First-principles data

When substitutional In on one Si site 0.4 Å below the Si-terminated TaSi2(10-12) surface is calculated with r²SCAN+rVV10 on rescaled rev-vdW-DF2 geometries (remark: the same calculation in rev-vdW-DF2 missed its lab check on pure metals), the E_form(In_Si) with respect to InH3(g) − 3/2 H2(g) and solid Si is -1.83 eV and the E_seg (vs. equivalent site 4.2 Å deep, negative when this site is preferred) is -1.76 eV.

We ran DFT-r2SCAN on monoclinic HfO2 (P21/c) alloyed with Ti at 6.25% of the metal sites (clamped to the polar phase's (111) plane at -2% biaxial strain, in its own lowest orientation, one quasi-random Hf30Ti2O64 cell) (remark: not checked against measurements; the monoclinic phase is strongly distorted) and found that its mean static dielectric constant at fixed strain is 21.5, its clamped static ε_⊥, with the long axis at approx. 55° and the twofold axis at approx. 55° to the film normal and the normal within its acute angle is 20.1, its average high-frequency dielectric constant ε_∞ is 4.64, its minimum principal value of the static relative permittivity tensor at fixed strain is 15.2, its intermediate principal static dielectric constant (strain-clamped) is 21.3 and its largest eigenvalue of the static dielectric tensor at fixed strain is 28.0.

We ran ωB97M-V//ωB97X-D3(BJ) on the electron-induced heterolytic cleavage NbF5(AsH3) → NbF4(AsH3)⁺ + F⁻ in the gas phase (remark: not checked against measurements) and found that its minimum energy thermochemically required for the reaction at 0 K is 9.35 eV.

We ran r²SCAN+rVV10 on the reaction H* + H* → H2(g) (recombinative desorption) at two neighbouring atoms of a step's edge (Si-H and Si-H) on H-covered Si(001)-2×1 with unrebonded SB steps (4.73 nm² cell) (remark: not checked against measurements; its electronic state is in doubt) and found that its reaction energy ΔE before by-product desorption, products adsorbed is 2.24 eV and its desorption energy of the gas-phase product is 0.04 eV.

When the vacancy–C complex (V_O–C_O) in ordered Hf0.5Zr0.5O2 in Pc, monoclinic (polar orthorhombic phase, Hf and Zr in alternate (001) planes, charge -2, on the O site with 2 Hf at 2.13 to 2.25 Å and 2 Zr at 2.13 to 2.26 Å and the O site with 2 Hf at 2.12 to 2.24 Å and 2 Zr at 2.15 to 2.26 Å, atom: Zr with 1 C at 2.10 Å and 5 O at 2.12 to 2.27 Å, 2.1 Å from the defect) is calculated with r²SCAN ΔSCF (remark: such values missed their lab check, which had only other elements), the Zr 3d binding energy shift with respect to the pristine bulk is -2.19 eV, the initial-state term of ΔE_B(Zr 3d) (defective minus perfect crystal) is -1.42 eV and the ΔE_B(Zr 3d) due to final-state effects (vs. the pristine host) is -0.77 eV.

We ran B3LYP-D4/C-PCM with no outer waters on [In(HO2)(H2O)5]2+ (solvent: water) (octahedral, singlet, ligand bound by 1 O, protonated at O; ligand, in any protonation state: peroxide) and found that its highest harmonic vibrational frequency is 3797 cm-1.

When an unsupported 0.44-nm-thick nanosheet with (100) faces, made of CoSi in P213, cubic (8 atomic layers, both faces Co/Si-terminated and cut 0.87 Å above the next Co/Si layer, 300 K, current along the less conductive in-plane <100> axis) is calculated with PBEsol on rescaled r²SCAN geometries (remark: not checked against measurements; the relaxation wasn't fully converged; functionals differ widely on its moments), the G_ball/W is 1.89 G₀/nm, the ballistic conductance normalised to cross-sectional area is 0.334 ×10¹⁵ S/m², the area-normalized ballistic conductance relative to bulk is 4.42 and the CRTA conductivity divided by the bulk value at identical τ is 5.67.

We ran r²SCAN+rVV10 on the reaction Be (adatom) + Ga (top layer) → Be (top layer) + Ga (adatom) (an adatom's exchange into the top layer) on clean GaSb(110) surface (1.58 nm² cell) (remark: not checked against measurements) and found that its reaction energy is -0.54 eV.

We ran r²SCAN ΔSCF on HSE06 geometries on a C atom (bonded to 1 H at 1.09 Å and 3 Si at 1.86 to 1.88 Å; 0.9 Å into the 4H-SiC from the interface at the C face (000-1) of 4H-SiC) in a stack of Al2O3-covered 4H-SiC(0001) (remark: atoms' shifts narrowly missed their lab check; one small model of the interface) and found that its C 1s core-level shift with respect to the mean binding energy in the 4H-SiC interior is 0.40 eV.

When the aqueous [Pt(C5H7O2)(H2O)2]⁺ ion (square planar, singlet, ligand bound by 2 carbonyl O; ligand, in any protonation state: acetylacetonate) is calculated with ωB97M-V/SMD//B3LYP-D4 with 12 explicit outer waters, the summed IAO partial charge of the outer waters is 0.25 e.

We ran DFT-r2SCAN on a Ga atom (bonded to 4 O at 1.82 to 1.91 Å) in a-InGaZnO4 (low density, 5.53 g/cc) (defect-free, quenched sample 4) (remark: such values missed their lab check; a learned potential made the glass) and found that its ⁷¹Ga NMR quadrupolar coupling parameter C_Q is -18.4 MHz and its quadrupolar asymmetry parameter η_Q is 0.81.

We ran HSE06-D3(BJ)//r²SCAN+rVV10 on the etch step (*N)3Si(NH2) + HF(g) → (*N)3SiF + NH3(g) (HF replacing NH2, with a neighbouring group of the surface as the proton's relay) on NH2/NH-terminated a-Si3N4 (4.3 NH2 nm⁻², 4.3 NH nm⁻²) (at the Si that starts bonded to N at 1.72, N at 1.75, N at 1.77 and N at 1.77 Å, whose 1.72 Å bond breaks, 1.16 nm² cell) (remark: one patch of a glass that a learned potential made; one site of one small amorphous model; the surface is metastable, as it has a lower form) and found that its calculated energy gap E_g of the thin slab with its surface states prior to the reaction is 4.34 eV, its energy of the highest occupied state of the initial slab, referenced to vacuum is -5.17 eV and its position of the slab's lowest empty level prior to reaction, with the vacuum level set to zero is -0.83 eV.

When the gas-phase reaction Ba(NEtMe)2 → Ba(NEtMe) + NEtMe is calculated with a collision-limit estimate on ωB97M-V//PBE0-D3(BJ) (remark: not checked against measurements), the log₁₀ of the upper-bound high-pressure-limit rate coefficient in s⁻¹ at 200 °C is -10.1, the log₁₀ of the upper-bound high-pressure-limit rate coefficient in s⁻¹ at 300 °C is -4.9 and the log₁₀ of the upper-bound high-pressure-limit rate coefficient in s⁻¹ at 400 °C is -1.3.

We ran PBEsol (partly with r²SCAN force constants) + T-matrix and Boltzmann transport on an Ir atom occupying an Al lattice site (Ir_Al) in wurtzite AlN (charge +2, no free-carrier scattering, averaged over directions) (remark: the same calculation in r2SCAN missed its lab check on dopants that give free carriers; the defect's scattering is probably a little low; from a small supercell, whose images affect the defect strongly) and found that its lattice thermal conductivity κ_L (300 K, 1e17 defects/cm³) is 309 W/(m K), its κ_L at room temperature with 1 × 10¹⁸ defects/cm³ is 287 W/(m K), its lattice thermal conductivity (LTC) with 1 × 10^19 defects/cm^3 at room temperature is 214 W/(m K), its lattice thermal conductivity at room temperature for a defect concentration of 1 × 10²⁰ cm⁻³ is 89.4 W/(m K) and its lattice part of the thermal conductivity at room temperature with 1 × 10²¹ defects per cm³ is 21.1 W/(m K).

We ran harmonic transition-state theory on optB88-vdW//rev-vdW-DF2 on the reaction Mo(N(CH3)2)4(NH)* → Mo(N(CH3)2)4* + NH* on Mo/N-terminated β-Mo2N(001) (remark: the same calculation in rev-vdW-DF2 missed its lab check on barriers) and found that its log10 k_fwd (s⁻¹) at 200 °C is 0.8, its log10 k_fwd (s⁻¹) at 300 °C is 3.0, its log10 k_fwd (s⁻¹) at 400 °C is 4.5 and its log10(k_rev/s⁻¹) at 300 °C, per site at unit coverages is 4.6.

We ran harmonic transition-state theory on rev-vdW-DF2 on *RuO4 → *RuO3 + *O on Ru(0001) predosed with hydrogen to 7.9 atoms nm⁻² (1.02 nm² cell) (remark: this method missed its lab check on clean surfaces' barriers; no saddle, as the path falls straight to the products; may be too fast, as any rise to the separated fragments isn't counted) and found that its log10(reaction probability per collision from the gas) at 300 °C, site blocking by the layer ignored is 0.0.

We ran rev-vdW-DF2 on the BH3/Mo(111) adsorption system and found that its shortest adsorbate-to-substrate B–Mo bond distance is 2.33 Å, its shortest adsorbate-to-substrate H–Mo bond distance is 1.95 Å and its boron–hydrogen bond length in the adsorbate is 1.31 Å.

When the gas-phase dissociation InMe(vinyl)⁻ → InMe + C2H3⁻ is calculated with ωB97M-V//ωB97X-D3(BJ) (remark: not checked against measurements), the D(0 K) is 2.15 eV.

We ran ωB97M-V//ωB97X-D3(BJ) on gaseous MoCpCl(CO)2 and found that its multiplicity of the most stable spin state is 1.

We ran DFT-r2SCAN on Al on the Si site at the coincidence interface between tetragonal WSi2(110) and Ti-terminated TiN(111) (one solute atom per 0.71 nm², matched at 4:9 surface cells, rotated by 0.2°, TiN strained by 1.2% and 0.4%) (remark: not checked against measurements; an idealized interface, with no sites tried inside the TiN) and found that its segregation energy at the most stable site, relative to a substitutional site in bulk WSi2 (negative = favorable segregation) is 0.05 eV.

When nickel on a rhodium site at an antiphase domain boundary lying on (110) in AlRh in Pm-3m, cubic (with a shift of 1/2[1-11], after sliding sideways from the ideal structure) is calculated with DFT-r2SCAN (remark: not checked against measurements), the segregation energy at the site closest to the fault plane (negative = bound) is -0.454 eV.

We ran ωB97M-V//ωB97X-D3(BJ) on the Hf(NH3) + Cl⁺ + 2e⁻ channel in the electron ionization of gas-phase HfCl(NH3) (remark: not checked against measurements) and found that its minimum energy thermochemically required for the reaction at 0 K is 18.61 eV.

We ran LC-ωPBE-D3(BJ)/SMD//B3LYP-D4 on Ge–Cl bond cleavage in Ge(OH)3-Cl via acid hydrolysis with H3O⁺ in water (3 further explicit waters, etchant at 1 mol/L, associative path) (remark: this method missed its lab check; probably too high, as the hydronium must stay beside the bond) and found that its ΔG‡ at 25 °C (maximum rise in G from the reactants or any prior minimum) is 82.7 kJ mol⁻¹ and its log10 of the Eyring rate constant per bond (s⁻¹) at 25 °C and 1 M etchant is -1.7.

We ran DFT-r2SCAN on In at the Mo(110)/α-Al2O3(0001) coincidence interface with Al-terminated α-Al2O3 (one solute atom per 0.77 nm², matched at 11:4 surface cells, rotated by 7.1°, Al2O3 strained by 2.4% and -3.9%) (remark: not checked against measurements; an idealized interface, with no sites tried inside the Al2O3; the cell's two interfaces act on each other across the thin layer) and found that its surface segregation energy, substitutional solute in bulk Mo to the Mo fracture surface, negative if bound is -2.78 eV.

We ran r²SCAN + Kubo-Greenwood on PBEsol geometries on S randomly substituted for N in Ta2N in P-3m1, trigonal (12.1 per 100 lattice sites, or 36% of the N sites, atoms at rest, averaged over directions) (remark: not checked against measurements) and found that its residual electrical resistivity is 69.5 μΩ·cm and its ρ_res/c (c = defect concentration) is 5.7 μΩ cm per % of sites.

We ran TASK on r²SCAN+rVV10 geometries on the short-circuited Pt/o-HfO2/Pt heterostructure (polar Pca2_1 phase, all layers (111)-oriented) (6 cation planes thick, fcc Pt strained to fit the film, abrupt single-domain model, polarization counted from cubic fluorite) (remark: the same calculation in r2SCAN+rVV10 missed its lab check; an electrode reconstructed; includes any change in the interface's bonding) and found that its n-type Schottky barrier for P away from the electrode relative to P toward it is -0.12 eV.

When hydrolytic Si–N scission mediated by aqueous H3PO4 in a Si(NH2)3-NHSiH3 cluster representing silicon nitride (3 further explicit waters, etchant at 1 mol/L, associative path) is calculated with ωB97M-V/SMD//B3LYP-D4 (remark: this method missed its lab check), the electronic energy change on forming the reactant complex from the isolated reactants is -75.9 kJ mol⁻¹, the electronic energy ΔE of the first TS (formation of the silicon-oxygen bond) with the isolated reactants as zero is -61.2 kJ mol⁻¹, the relative electronic energy of the first intermediate (adduct, separated reactants = 0) is -86.7 kJ mol⁻¹, the electronic energy of the second saddle point (H transfer) relative to the separated-reactant asymptote is -65.4 kJ mol⁻¹, the electronic energy ΔE of intermediate 2 (adduct) referenced to the free reactants is -80.4 kJ mol⁻¹ and the electronic energy change from the separate reactants to transition state 3 (3 hydrogen transfers) is -78.5 kJ mol⁻¹.

When a Si atom (in H3NSi3; bonded to H and N, and to 3 Rh of the surface; one of 3 alike) of reacted trisilylamine (split into H3NSi3 (on Rh) and 6 × H (on Rh)) on bare Rh(111) (coverage 1.01 per nm²) is calculated with r²SCAN ΔSCF on r²SCAN+rVV10 geometries (remark: its lab check passed, but had no case like this; other products may be lower), the Si 2p3/2 binding energy (referenced to the Fermi level, calibrated to one measured line) is 99.63 eV.

When the electron-induced heterolytic cleavage IrF2Cl2 → IrF2Cl⁺ + Cl⁻ in the gas phase is calculated with B2GP-PLYP-D3(BJ)//ωB97X-D3(BJ) (remark: not checked against measurements; a ground state's spin is unsure), the minimum energy thermochemically required for the reaction at 0 K is 9.35 eV.

We ran HSE06 on r²SCAN+rVV10 geometries on layered hexagonal (held flat) Al0.67Sc0.33N with Gd on 16.7% of the cation sites (stress-free, one quasi-random Al24Sc16Gd8N48 cell) (remark: not checked against measurements; 4f levels left out) and found that its VBO vs. wurtzite phase, anion-site alignment is 1.11 eV and its conduction band edge position relative to the wurtzite conduction band edge, aligned at the anions is -0.78 eV.

We ran r²SCAN+rVV10 on the reaction Si-O + NH3 → Si-NH2 + H-O of one molecule with one Si-O bond in fluorine-doped silicate glass (SiOF) with 7 at% F (Si36F8O68 supercell) (at one 1.63 Å bond picked for a low transition state and for a low product, with the attacked Si bonded to 4 O, and the leaving O to 2 Si at an angle of 123° to the bond) (remark: the glass is a bond-switching model) and found that its ZPE correction to the barrier measured from the separated reactants (free gas and empty glass) is 0.08 eV and its zero-point energy correction to the reaction energy (relative to the free gas and the empty glass) is 0.09 eV.

When a free pair of neutral sulfur and potassium atoms (lowest electronic state found, head-on collision, by centre-of-mass energy) is calculated with scalar-relativistic CCSD(T) (remark: not checked against measurements), the internuclear separation at closest approach for E = 1 eV is 1.922 Å, the internuclear separation at closest approach for E = 3 eV is 1.793 Å, the internuclear separation at closest approach for E = 10 eV is 1.537 Å, the internuclear separation at closest approach for E = 30 eV is 1.239 Å, the internuclear separation at closest approach for E = 100 eV is 0.961 Å and the internuclear separation at closest approach for E = 300 eV is 0.696 Å.